Computed values

compound; space group; method; remark; result
Sr3SiS; Imma, No. 74; PBEsol; -; "G_H 14.20 GPa; VRH Young's modulus 37.46 GPa; maximum zone-centre vibrational frequency of the computational cell 278.3 cm⁻¹; Hill-averaged Poisson ratio 0.319; longitudinal wave speed c_L in a polycrystal 4.059 km s⁻¹; transverse sound velocity v_t of the polycrystalline aggregate 2.092 km s⁻¹"
Sc-Hf-Zn-In compound ScHfZnIn; P4mm, No. 99; MACE-MPA-0 (machine-learned potential); -; "G_H 41.54 GPa; VRH Young's modulus 107.1 GPa; elastic stiffness constant C11 131.9 GPa; elastic stiffness constant C12 48.30 GPa; elastic stiffness constant C13 74.48 GPa; elastic stiffness constant C33 105.1 GPa"
Ti-Ta compound Ti8Ta; I4/mmm, No. 139; MACE-MPA-0 (machine-learned potential); doubtful: it relaxed to a cell whose proportions differ from the given one's by over 8%; "G_H 32.44 GPa; VRH Young's modulus 88.84 GPa; elastic stiffness constant C11 158.6 GPa; elastic stiffness constant C12 85.41 GPa; elastic stiffness constant C13 99.83 GPa; elastic stiffness constant C33 132.3 GPa"
Ag-Al compound Ag3Al5; P4/mmm, No. 123; PET-OMat-S (machine-learned potential); -; "G_H 23.26 GPa; VRH Young's modulus 63.71 GPa; elastic stiffness constant C11 119.6 GPa; elastic stiffness constant C12 57.49 GPa; elastic stiffness constant C13 65.89 GPa; elastic stiffness constant C33 115.0 GPa"
MgPo; F-43m, No. 216; PBEsol; -; "G_H 9.52 GPa; VRH Young's modulus 25.92 GPa; elastic stiffness constant C11 38.75 GPa; elastic stiffness constant C12 27.30 GPa; elastic stiffness constant C44 13.38 GPa; Hill-averaged Poisson ratio 0.361"
LiCuGa2Se4; I-42m; PET-MAD-S 1.6 (machine-learned potential); -; "G_H 24.40 GPa; VRH Young's modulus 63.27 GPa; elastic stiffness constant C11 71.81 GPa; elastic stiffness constant C12 44.17 GPa; elastic stiffness constant C13 40.11 GPa; elastic stiffness constant C33 73.93 GPa"
La4Fe4Si3Ge5; Cm, No. 8; SevenNet-0 (machine-learned potential); -; "G_H 27.72 GPa; VRH Young's modulus 75.17 GPa; maximum zone-centre vibrational frequency of the computational cell 349.3 cm⁻¹; enthalpy of mixing ΔH_mix from the P21/m end members LaFeSi2 and LaFeGe2 -7.323 meV/atom; Hill-averaged Poisson ratio 0.356; longitudinal wave speed c_L in a polycrystal 4.301 km s⁻¹"
Mg-Sc-Zr compound MgSc4Zr; P4/mmm, No. 123; PET-MAD-S 1.6 (machine-learned potential); -; "G_H 22.45 GPa; VRH Young's modulus 58.26 GPa; elastic stiffness constant C11 85.49 GPa; elastic stiffness constant C12 15.04 GPa; elastic stiffness constant C13 41.15 GPa; elastic stiffness constant C33 66.29 GPa"
NaBGeO4; I-4, No. 82; SevenNet-0 (machine-learned potential); -; "G_H 43.48 GPa; VRH Young's modulus 110.9 GPa; elastic stiffness constant C11 155.5 GPa; elastic stiffness constant C12 41.41 GPa; elastic stiffness constant C13 57.72 GPa; elastic stiffness constant C33 117.3 GPa"
Hg6TeSSe4; Cm, No. 8; PET-OMAD-S (machine-learned potential); -; "G_H 12.99 GPa; VRH Young's modulus 35.80 GPa; maximum zone-centre vibrational frequency of the computational cell 243.2 cm⁻¹; enthalpy of mixing ΔH_mix from the Cmc21 end members Hg3SSe2 and Hg3TeSe2 4.614 meV/atom; Hill-averaged Poisson ratio 0.378; longitudinal wave speed c_L in a polycrystal 2.878 km s⁻¹"
Co-Ni-Cu compound Co6Ni3Cu; Amm2, No. 38; EAM (force field); -; "G_H 68.98 GPa; VRH Young's modulus 182.8 GPa; Hill-averaged Poisson ratio 0.325; longitudinal wave speed c_L in a polycrystal 5.484 km s⁻¹; transverse sound velocity v_t of the polycrystalline aggregate 2.793 km s⁻¹; Θ_D (elastic) 417.2 K"
Ta4VRe6Si; Amm2; PET-MAD-S 1.6 (machine-learned potential); -; "G_H 106.4 GPa; VRH Young's modulus 273.6 GPa; maximum zone-centre vibrational frequency of the computational cell 246.2 cm⁻¹; enthalpy of mixing ΔH_mix from the Cmmm end members V5Re6Si and Ta5Re6Si 26.19 meV/atom; Hill-averaged Poisson ratio 0.286; longitudinal wave speed c_L in a polycrystal 4.526 km s⁻¹"
ordered Zr1.25Ti0.75O; Cm, No. 8; SevenNet-l3i5 (machine-learned potential); -; "G_H 61.83 GPa; VRH Young's modulus 167.5 GPa; maximum zone-centre vibrational frequency of the computational cell 494.6 cm⁻¹; enthalpy of mixing ΔH_mix from the P-3m1 end members Ti2O and Zr2O -12.36 meV/atom; Hill-averaged Poisson ratio 0.355; longitudinal wave speed c_L in a polycrystal 6.560 km s⁻¹"
beryllium zinc telluride (BeZn2Te3); P3m1, No. 156; PBEsol; -; "G_H 27.74 GPa; VRH Young's modulus 70.90 GPa; Hill-averaged Poisson ratio 0.278; longitudinal wave speed c_L in a polycrystal 4.023 km s⁻¹; transverse sound velocity v_t of the polycrystalline aggregate 2.231 km s⁻¹; Θ_D (elastic) 249.9 K"
titanium niobium antimonide (Ti2NbSb); P4/mmm, No. 123; MACE-MPA-0 (machine-learned potential); -; "G_H 51.67 GPa; VRH Young's modulus 137.6 GPa; elastic stiffness constant C11 186.8 GPa; elastic stiffness constant C12 122.6 GPa; elastic stiffness constant C13 94.42 GPa; elastic stiffness constant C33 232.9 GPa"
Mg2Ge3O8; P63mc, No. 186; rigid-ion Morse (force field); -; "G_H 67.46 GPa; VRH Young's modulus 178.4 GPa; elastic stiffness constant C11 359.0 GPa; elastic stiffness constant C12 136.0 GPa; elastic stiffness constant C13 96.33 GPa; elastic stiffness constant C33 205.4 GPa"
cesium rubidium gold phosphide (CsRbAuP); Ama2, No. 40; PET-OMat-S+D3(BJ) (machine-learned potential); -; "G_H 8.22 GPa; VRH Young's modulus 21.78 GPa; Hill-averaged Poisson ratio 0.324; longitudinal wave speed c_L in a polycrystal 2.351 km s⁻¹; transverse sound velocity v_t of the polycrystalline aggregate 1.199 km s⁻¹; Θ_D (elastic) 125.5 K"
CdZn4S3Se2; I-4m2; PET-OMat-S (machine-learned potential); -; "G_H 26.53 GPa; VRH Young's modulus 69.42 GPa; elastic stiffness constant C11 102.3 GPa; elastic stiffness constant C12 28.40 GPa; elastic stiffness constant C13 49.55 GPa; elastic stiffness constant C33 84.17 GPa"
Pd-Ni-Cu compound PdNiCu2; R-3m, No. 166; EAM (force field); -; "G_H 41.58 GPa; VRH Young's modulus 113.1 GPa; elastic stiffness constant C11 206.9 GPa; elastic stiffness constant C12 106.3 GPa; elastic stiffness constant C13 88.05 GPa; elastic stiffness constant C33 235.3 GPa"
Ru-Fe-Ir compound Ru4FeIr4; I4/mmm, No. 139; PET-OMat-S (machine-learned potential); -; "G_H 204.4 GPa; VRH Young's modulus 461.2 GPa; elastic stiffness constant C11 508.9 GPa; elastic stiffness constant C12 1.58 GPa; elastic stiffness constant C13 109.7 GPa; elastic stiffness constant C33 401.1 GPa"
Co-Cu compound Co3Cu; R-3m, No. 166; MACE-MPA-0 (machine-learned potential); -; "G_H 87.38 GPa; VRH Young's modulus 226.9 GPa; elastic stiffness constant C11 334.6 GPa; elastic stiffness constant C12 134.7 GPa; elastic stiffness constant C13 98.46 GPa; elastic stiffness constant C33 358.4 GPa"
InAlPSb; P3m1, No. 156; PBEsol; -; "G_H 28.46 GPa; VRH Young's modulus 73.49 GPa; elastic stiffness constant C11 100.2 GPa; elastic stiffness constant C12 42.15 GPa; elastic stiffness constant C13 30.53 GPa; elastic stiffness constant C33 121.6 GPa"
AsPTe3; C2/m; rVV10; -; "G_H 22.33 GPa; VRH Young's modulus 56.09 GPa; maximum zone-centre vibrational frequency of the computational cell 232.0 cm⁻¹; Hill-averaged Poisson ratio 0.256"
CdHg2Te3; Cmc21; Stillinger-Weber (force field); -; "G_H 16.14 GPa; VRH Young's modulus 42.96 GPa; maximum zone-centre vibrational frequency of the computational cell 192.0 cm⁻¹; enthalpy of mixing ΔH_mix from the P63mc end members CdTe and HgTe 0.009 meV/atom; Hill-averaged Poisson ratio 0.331; longitudinal wave speed c_L in a polycrystal 2.951 km s⁻¹"